compound  functional  remark  electronic dielectric constant εel  static dielectric constant κ
amorphous (ZnO)0.69(Ga2O3)0.086(SnO2)0.161(In2O3)0.063  r2SCAN+rVV10  a learned potential made the glass  4.21  13.3
amorphous (TiO2)0.895(Bi2O3)0.053(WO3)0.053  r2SCAN+rVV10  a learned potential made the glass  5.68  33.5
amorphous Zn55In24Ga21 oxide  r2SCAN+rVV10  a learned potential made the glass  4.14  13.0
amorphous Hf83Ti9Zr8 oxide  r2SCAN+rVV10  a learned potential made the glass  4.49  20.6
amorphous (Al2O3)0.379(HfO2)0.552(SrO)0.069  r2SCAN+rVV10  a learned potential made the glass  3.49  13.0
amorphous Si40N40O20 (at.%)  r2SCAN+rVV10  a learned potential made the glass  3.45  7.02
amorphous Ge41Se59 (at.%)  r2SCAN+rVV10  a learned potential made the glass  8.19  14.5
amorphous Ga5Ge20Se75 (at.%)  r2SCAN+rVV10  a learned potential made the glass  6.55  9.16
amorphous Si55Al36Zr9 oxide  r2SCAN+rVV10  a learned potential made the glass  2.49  5.74
amorphous Ta60Ba40 oxide  r2SCAN+rVV10  a learned potential made the glass  3.57  14.7
amorphous (Ta2O5)0.538(TiO2)0.462  r2SCAN+rVV10  a learned potential made the glass  4.61  22.7
amorphous (La2O3)0.457(Al2O3)0.267(TiO2)0.276  r2SCAN+rVV10  a learned potential made the glass  3.87  20.1
amorphous Ge44S23Te22Se11  r2SCAN+rVV10  a learned potential made the glass  11.4  19.6
amorphous (HfO2)0.623(Y2O3)0.227(Al2O3)0.071(TiO2)0.078  r2SCAN+rVV10  a learned potential made the glass  4.14  19.8
amorphous Si0.58Y0.37Al0.05O1.415N0.25  r2SCAN+rVV10  a learned potential made the glass  3.15  9.85
amorphous Hf50La39Al11 oxynitride with 13% N  r2SCAN+rVV10  a learned potential made the glass  4.50  23.7